First-principles data

1. L13 Pt3Cu, on the lattice of Pt3Pd: revPBE density of states within about 0.2 eV of the Fermi level 0.887 states/eV per atom
2. Co2AgCu3 (Pm, No. 6): r²SCAN density of states within about 0.2 eV of the Fermi level 0.553 states/eV per atom, spin polarisation near the Fermi level -49.16 %, largest spin moment on one atom 1.956 μB
3. Sb3In2 (P-3m1, No. 164): GGA-PBE density of states within about 0.2 eV of the Fermi level 0.485 states/eV per atom
4. PdNi3 (Cmmm, No. 65): WC density of states within about 0.2 eV of the Fermi level 1.645 states/eV per atom, spin polarisation near the Fermi level -78.56 %, largest spin moment on one atom 0.743 μB
5. WC-type niobium nitride, at 9 GPa: r²SCAN density of states within about 0.2 eV of the Fermi level 0.088 states/eV per atom
6. Fe2CoPt (Cmcm, No. 63), +4.5% shear strain between [010] and [100]: LDA density of states within about 0.2 eV of the Fermi level 0.875 states/eV per atom, spin polarisation near the Fermi level -44.93 %, largest spin moment on one atom 2.686 μB
7. dirhodium phosphide (Fm-3m, No. 225): GGA-PBE density of states within about 0.2 eV of the Fermi level 0.326 states/eV per atom, mean Fermi velocity 8.376 10⁵ m/s
8. Y4Sb2O (I4/mmm, No. 139): GGA-PBE density of states within about 0.2 eV of the Fermi level 0.538 states/eV per atom
9. V6BC3 (Amm2, No. 38): LDA density of states within about 0.2 eV of the Fermi level 0.489 states/eV per atom
10. cuprostibite (dicopper antimonide), -1.5% uniaxial strain along [110], other dimensions held: vdW-DF2 density of states within about 0.2 eV of the Fermi level 0.371 states/eV per atom
11. Fe2O3 (R-3c), +0.5% biaxial strain in the (10-10) plane: GGA-PBEsol density of states within about 0.2 eV of the Fermi level 0.748 states/eV per atom, spin polarisation near the Fermi level -97.74 %, largest spin moment on one atom 0.939 μB, energy relative to the unstrained cell -0.370 meV/atom, mean in-plane stress, positive in tension 0.465 GPa [lab value: unstrained Fe2O3 (α, R-3c): ordered moment = 4.9 μB (for Fe, 4.2 K)]
12. LuIn2Bi2As (P-6m2, No. 187), at 1 GPa: GGA-PBE density of states within about 0.2 eV of the Fermi level 0.056 states/eV per atom
13. body-centered cubic sodium: GGA-PBEsol density of states within about 0.2 eV of the Fermi level 0.449 states/eV per atom, mean Fermi velocity 10.93 10⁵ m/s, shear modulus (Hill average) 2.79 GPa, Young's modulus (Hill average) 7.50 GPa, elastic constant C11 8.81 GPa, elastic constant C12 7.48 GPa [lab value: shear modulus = 2.53 GPa, Young's modulus = 6.8 GPa (bcc, 298 K), C11 = 7.4 GPa (bcc, 298 K), C12 = 6.33 GPa (bcc)]
14. ordered W0.5Mo0.5N (P-3m1, No. 164), +1% uniaxial strain along [0001]: GGA-PBE density of states within about 0.2 eV of the Fermi level 0.460 states/eV per atom, mean Fermi velocity 7.171 10⁵ m/s, energy relative to the unstrained cell 2.023 meV/atom, uniaxial stress, positive in tension 6.644 GPa
15. HfTlAlBi2 (P-4m2): GGA-PBE density of states within about 0.2 eV of the Fermi level 0.731 states/eV per atom
16. simple cubic tin: PBEsol+D3(BJ) (remark: doubtful) density of states within about 0.2 eV of the Fermi level 0.541 states/eV per atom